First-principles data

[DFT-r2SCAN] La3Pt2Ge4(010) (space group C2/m), 8.7 Å thick: average nearest-neighbour interatomic distance = 2.652 Å, slab thickness between the outermost nuclei = 6.749 Å, shortest interatomic distance = 2.438 Å
[rVV10] AsP (space group P2/m), freestanding sheet, N = 3 layers: average nearest-neighbour interatomic distance = 2.345 Å, separation of the outermost nuclei along the surface normal = 9.563 Å, average spacing between neighboring layers = 4.067 Å
[DFT-r2SCAN] Ag3Al (space group C2/m), (100) surface, 10.0 Å film: average nearest-neighbour interatomic distance = 2.781 Å, slab thickness between the outermost nuclei = 8.120 Å, shortest interatomic distance = 2.753 Å
[DFT-PBEsol] YPd2Sb, thin film exposing the (11-20) face, approximately 11 Å thick, indexed in the ordered unit cell, with Au on the outermost Pd sites: average nearest-neighbour interatomic distance = 2.774 Å, separation of the outermost nuclei along the surface normal = 9.546 Å, distance from a substituted site to the nearest host atom in the film = 2.877 Å
[DFT-r2SCAN] L21 TaNi2Ga(110), 4.2 Å thick: average nearest-neighbour interatomic distance = 2.432 Å, slab thickness between the outermost nuclei = 2.197 Å, shortest interatomic distance = 2.415 Å
[DFT-r2SCAN] TiCoPtGa (space group I-4m2), (100) surface, 9.6 Å film: average nearest-neighbour interatomic distance = 2.524 Å, slab thickness between the outermost nuclei = 8.349 Å, shortest interatomic distance = 2.453 Å
[DFT-PBEsol] CoCrP2(010) (space group P2_1/m), 6.1 Å thick: average nearest-neighbour interatomic distance = 2.182 Å, slab thickness between the outermost nuclei = 4.764 Å, shortest interatomic distance = 2.085 Å
[DFT-PBEsol] MnCoCdSi(110) (space group P4mm), 3.9 Å thick: average nearest-neighbour interatomic distance = 2.444 Å, slab thickness between the outermost nuclei = 2.258 Å, shortest interatomic distance = 2.256 Å
[DFT-r2SCAN] ZnAl3(110) (space group P4/mmm), 10.0 Å thick: average nearest-neighbour interatomic distance = 2.755 Å, slab thickness between the outermost nuclei = 8.133 Å, shortest interatomic distance = 2.705 Å
[DFT-HSE06] YScIn2N4 (space group P4mm), (110) surface, 11.7 Å film: average nearest-neighbour interatomic distance = 2.250 Å, slab thickness between the outermost nuclei = 9.551 Å, shortest interatomic distance = 2.162 Å
[DFT-PBEsol] CuP4, (010) film, about 7 Å thick, with Sb for the outermost P: average nearest-neighbour interatomic distance = 2.307 Å, separation of the outermost nuclei along the surface normal = 7.253 Å, distance from a substituted site to the nearest host atom in the film = 2.535 Å
[DFT-HSE06] Rb2Au2SeTe (space group Amm2), (010) surface, 3.5 Å film: average nearest-neighbour interatomic distance = 2.808 Å, slab thickness between the outermost nuclei = 0.000 Å, shortest interatomic distance = 2.454 Å
[DFT-r2SCAN] TaMoAs2(10-10) (space group P-3m1), 11.5 Å thick: average nearest-neighbour interatomic distance = 2.519 Å, slab thickness between the outermost nuclei = 10.86 Å, shortest interatomic distance = 2.418 Å
[DFT-r2SCAN] Rh5Pt4(001) (space group I4/mmm), 3.8 Å thick: average nearest-neighbour interatomic distance = 2.615 Å, slab thickness between the outermost nuclei = 1.841 Å, shortest interatomic distance = 2.578 Å
[DFT-r2SCAN] ScZrRuIr(110) (space group F-43m), 6.8 Å thick: average nearest-neighbour interatomic distance = 2.734 Å, slab thickness between the outermost nuclei = 4.786 Å, shortest interatomic distance = 2.677 Å
[DFT-r2SCAN] Ti4AlSb(110) (space group C2/m), 13.6 Å thick: average nearest-neighbour interatomic distance = 2.751 Å, slab thickness between the outermost nuclei = 12.18 Å, shortest interatomic distance = 2.647 Å
[DFT-r2SCAN] ZrTa2Nb3(110) (space group P4/mmm), 7.0 Å thick: average nearest-neighbour interatomic distance = 2.784 Å, slab thickness between the outermost nuclei = 4.719 Å, shortest interatomic distance = 2.720 Å
[DFT-r2SCAN] Zr4CN3 (space group P-3m1), (11-20) surface, 8.0 Å film: average nearest-neighbour interatomic distance = 2.180 Å, slab thickness between the outermost nuclei = 6.396 Å, shortest interatomic distance = 2.082 Å
[DFT-r2SCAN] Sc2WBiO8(010) (space group Cmmm), 10.3 Å thick: average nearest-neighbour interatomic distance = 1.985 Å, slab thickness between the outermost nuclei = 9.454 Å, shortest interatomic distance = 1.814 Å
[DFT-PBEsol] EuTl3(111) (space group Pm-3m), 8.2 Å thick: average nearest-neighbour interatomic distance = 3.318 Å, slab thickness between the outermost nuclei = 5.543 Å, shortest interatomic distance = 3.271 Å
[DFT-r2SCAN] Sc6ZnAl5(010) (space group Cmmm), 7.1 Å thick: average nearest-neighbour interatomic distance = 2.902 Å, slab thickness between the outermost nuclei = 4.958 Å, shortest interatomic distance = 2.881 Å
[DFT-r2SCAN] ScRh4Ga3(10-10) (space group R-3m), 5.0 Å thick: average nearest-neighbour interatomic distance = 2.514 Å, slab thickness between the outermost nuclei = 3.849 Å, shortest interatomic distance = 2.455 Å
[DFT-r2SCAN] La2PtAs(010) (space group Cmcm), 11.8 Å thick: average nearest-neighbour interatomic distance = 3.025 Å, slab thickness between the outermost nuclei = 8.917 Å, shortest interatomic distance = 2.992 Å
[DFT-HSE06] KVCl6(110) (space group F-43m), 6.8 Å thick: average nearest-neighbour interatomic distance = 2.358 Å, slab thickness between the outermost nuclei = 7.110 Å, shortest interatomic distance = 2.184 Å